DFT results

Ni5PtSc6 (Cmmm) by r²SCAN → interband ε2 at 3 eV 10, interband ε2 at 5 eV 11
Np4O12Sr (C2/m) by r²SCAN → total magnetic moment per atom 0.24 μB/atom
CuMoTiZr (F-43m) by r²SCAN → volume per atom 16.4 Å^3/atom
MgO5Se2 (Pbcn) by r²SCAN → bulk-to-shear modulus ratio 1.66, compressional wave velocity 5.32 km/s, sound velocity vT (shear mode) 3.08 km/s, average sound velocity 3.41 km/s, Debye characteristic temperature 428 K, glass limit of κ_lat 1.1 W m⁻¹ K⁻¹
C2FePu (P4/nmm) by r²SCAN → electronic DOS at the Fermi energy 0.46 per eV per atom
BCu2InSe4 (I-4) by r²SCAN → Se 4p electron count per atom (filled states) 4.5, barycentre of the filled part of the Se 4p band referenced to the valence band edge Ev -3.88 eV
AuBPd3 (C2/m) by r²SCAN → ρλ product along the least favorable axis 13.6 ×10⁻¹⁶ Ω m²
steedeite (BH2Mn2NaO11Si3) by HSE06 → calculated minimum direct band gap 4.54 eV
Al2Br8Hg (C2/m) by r²SCAN+rVV10 shifted to the HSE06 gap → n∞ 1.89, electronic contribution to the dielectric constant 3.58, RI at 589 nm 1.96, long-wavelength birefringence 0.073, birefringence (λ = 589 nm) 0.083, Abbe's number 18
MgP2O6 (C2/c) by r²SCAN → band-gap shift per unit pressure 70.2 meV/GPa, calculated change in band gap per unit volumetric strain -6.01 eV, calculated hydrostatic deformation potential of the lowest direct gap (dE/d ln V) -6.01 eV, inverse volume compressibility 85.6 GPa
HKO (Cmc2_1) by r²SCAN → formation energy per atom -1.44 eV atom⁻¹ [experiment: HKO (P21/m): formation enthalpy = -424.8 kJ/mol, or -1.468 eV/atom (298 K)]
Ca2Co3O8 (P6_3mc) by HSE06 → calculated minimum direct band gap 2.15 eV
CoW(PO4)2 (P21/m) by r²SCAN+U → K0 59 GPa
AuIrLaSn2 (P2_1/m) by r²SCAN → hyperbolic window width 0.00 eV, mean ε2 over 800–2500 nm (interband only, no Drude term) 28
C15H18N4 (P-1) by r²SCAN+rVV10 → mean Bader charge on carbon atoms 0.29 e, mean Bader charge on hydrogen atoms 0.05 e, mean Bader charge on nitrogen atoms -1.28 e
F6HgNiZn (P-31c) by r²SCAN+U → average spin moment ms per Ni site including the moments it induces 2 μB